With ωB97M-V/C-PCM//B3LYP-D4, we obtain for HF$_2$⁻-induced Ge–Ge cleavage of GeH$_2$(OH)-GeH$_3$ in water (cluster model for Ge) (3 further explicit waters, etchant at 1 mol/L, direct path with no adduct) (remark: this method missed its lab check; the vibrations don't confirm a saddle) a Gibbs energy of the first transition state relative to the separated reactants (Ge-F forms and Ge-Ge breaks, 25 °C) of 123.3 kJ/mol. Calculations on the wet-etch step in which H$_3$PO$_4$ and H$_3$O⁺ in water jointly break the Si-O bond of the SiO$_2$ cluster model Si(OSiH$_3$)F$_2$-OSiH$_3$ (3 further explicit waters, etchant at 1 mol/L, its parts already together, associative path) with ωB97M-V/C-PCM//B3LYP-D4 (remark: this method missed its lab check; in ωB97M-V/SMD it lies below a neighboring minimum, so is no barrier from that side) yield a Gibbs energy of the first transition state relative to the separated reactants (Si-O forms, 25 °C) of 80.7 kJ/mol and a Gibbs energy of the second transition state relative to the separated reactants (H transfer, 25 °C) of 55.0 kJ/mol. Calculations on the aqueous cleavage of the Al-O bond of Al(OH)2(H2O)-OAl(OH)2(H2O) (a cluster model of Al2O3) by H2SO4 (3 further explicit waters, etchant at 1 mol/L, its parts already together, a path on which the metal first binds the new group) with r2SCAN-D4/SMD//B3LYP-D4 (remark: this method missed its lab check; in ωB97M-V/SMD it lies below a neighboring minimum, so is no barrier from that side; includes the metal's uptake of water; the metal may hold too few waters; forms with a further bridge, which can be much lower, were left out) yield a Gibbs energy of the first transition state relative to the separated reactants (Al-O forms, 25 °C) of -46.9 kJ/mol. With LC-ωPBE-D3(BJ)/SMD//B3LYP-D4, we obtain for water-induced Si–O bond scission in aqueous Si(OSiH$_3$)$_3$-OH (a molecular model of SiO$_2$) (3 further explicit waters, in pure water, associative path) (remark: this method missed its lab check; in ωB97M-V/SMD it lies below a neighboring minimum, so is no barrier from that side) a Gibbs energy of the first transition state relative to the separated reactants (Si-O forms, 25 °C) of 61.1 kJ/mol, a Gibbs energy of the second transition state relative to the separated reactants (H transfer, 25 °C) of 75.2 kJ/mol, a Gibbs energy of the third transition state relative to the separated reactants (H transfer, 25 °C) of 73.6 kJ/mol and a Gibbs energy of the fourth transition state relative to the separated reactants (Si-O breaks, 25 °C) of 52.2 kJ/mol. Calculations on the aqueous cleavage of the B-N bond of B(OH)2-NHSiH3 (a cluster model of SiBN) by water (3 further explicit waters, in pure water, associative path) with ωB97M-V/SMD//B3LYP-D4 (remark: this method missed its lab check; in ωB97M-V/SMD it lies below a neighboring minimum, so is no barrier from that side) yield a Gibbs energy of the first transition state relative to the separated reactants (B-O forms, 25 °C) of 65.6 kJ/mol. Calculations on Si-Si scission by H2O(l) (Si model cluster: Si(OH)$_3$-SiH$_3$) (4 further explicit waters, in pure water, associative path) with DLPNO-CCSD(T)/CBS//B3LYP-D4 plus ωB97M-V/SMD solvation (remark: this method missed its lab check; in ωB97M-V/SMD it lies below a neighboring minimum, so is no barrier from that side) yield a Gibbs energy of the first transition state relative to the separated reactants (Si-O forms, 25 °C) of 58.3 kJ/mol. With ωB97M-V/SMD//B3LYP-D4, we obtain for the HF-promoted cleavage of the Si–F bond by H2O in aqueous Si(OSiH$_3$)$_3$–F (a model cluster for fluorinated SiO$_2$) (3 further explicit waters, etchant at 1 mol/L, associative path) (remark: this method missed its lab check; in ωB97M-V/SMD it lies below a neighboring minimum, so is no barrier from that side) a Gibbs energy of the first transition state relative to the separated reactants (Si-O forms and H transfer, 25 °C) of 63.0 kJ/mol. Calculations on the oxidative attack of CH3C(O)OOH on the Si–H bond of the SiGe model cluster Si(GeH$_3$)(SiH$_3$)(OH)-H in aqueous solution (3 further explicit waters, etchant at 1 mol/L, multistep oxidation) with PBE0-D3(BJ)/SMD//B3LYP-D4 (remark: this method missed its lab check; in ωB97M-V/SMD it lies below a neighboring minimum, so is no barrier from that side) yield a Gibbs energy of the first transition state relative to the separated reactants (Si-O forms and 2 H transfers, 25 °C) of 65.4 kJ/mol and a Gibbs energy of the second transition state relative to the separated reactants (2 H transfers, 25 °C) of 66.6 kJ/mol.